B2AsP (space group Pmc21), light: sun, lifetime: 1, gap: HSE06, bands: semilocal by HSE06, with r²SCAN's spin-orbit correction => calculated absorber band gap in the cell 1.48 eV
BaSiP2 (space group C2/c), light: sun, lifetime: 1, gap: HSE06, bands: semilocal by HSE06, with r²SCAN's spin-orbit correction => calculated absorber band gap in the cell 1.43 eV